First-principles data

Compound	System	Theory	Remark	Result
gas-phase ion-pair formation e⁻ + SnMe3(iPr) → SnMe2(iPr)⁺ + CH3⁻ + e⁻	-	CCSD(T)//ωB97X-D3(BJ)	not checked against measurements	thermochemical threshold at 0 K 9.20 eV
a-Ga2O3 with interstitial O	site where the defect resides as a peroxide in charge state 0, first O coordinated by Ga (2.14, 2.16 Å), second O by Ga (1.84 Å)	HSE06 (relaxed in HSE06)	a learned potential made the glass; not checked against measurements, and a related check on crystals missed; one site in one model; a lower form of another sort isn't counted	(0/-) charge transition level below the CBM 1.23 eV; (-/2-) charge transition level below the CBM 2.41 eV; (0/-) charge transition level above the VBM 2.41 eV; (-/2-) charge transition level above the VBM 1.23 eV